Calculated properties

## cotunnite-type MgH2
DFT-PBE results
total magnetic moment per atom: 0.00 Bohr magnetons per atom

## orthorhombic Eu2CoRhN2 [Pmmm, orthorhombic]
DFT (r2SCAN) results
total magnetic moment per atom: 1.92 Bohr magnetons per atom

## triclinic (SCl3)(SO3Cl) [P-1, triclinic]
r2SCAN+D4 results
total magnetic moment per atom: 0.00 Bohr magnetons per atom

## hexagonal NaCaYH6 [P-6, hexagonal]
r2SCANh results
total magnetic moment per atom: 0.00 Bohr magnetons per atom

## CsPbBi [C2/c]
DFT (r2SCAN) results
total magnetic moment per atom: 0.00 Bohr magnetons per atom

## orthorhombic MnPt15Al4 [Cmmm, orthorhombic]
DFT (r2SCAN) results
remark: the magnetic order is undecided
total magnetic moment per atom: 0.00 Bohr magnetons per atom

## orthorhombic Nd3GaO6 [Cmc2_1, orthorhombic]
hybrid DFT (HSE06) results
remark: 4f moments left out
total magnetic moment per atom: 0.00 Bohr magnetons per atom

## orthorhombic YMnIn [Amm2, orthorhombic]
DFT (r2SCAN) results
total magnetic moment per atom: 0.34 Bohr magnetons per atom

## orthorhombic LiAg2BiNiO5 [Cmcm, orthorhombic]
r2SCAN+U results
total magnetic moment per atom: 0.00 Bohr magnetons per atom

## η-Ta2N3
DFT (r2SCAN) results
total magnetic moment per atom: 0.00 Bohr magnetons per atom

## tetragonal CsNaO [P4/nmm, tetragonal]
hybrid DFT (HSE06) results
total magnetic moment per atom: 0.00 Bohr magnetons per atom

## LiBaH3 [Pm-3m]
DFT (r2SCAN) results
total magnetic moment per atom: 0.00 Bohr magnetons per atom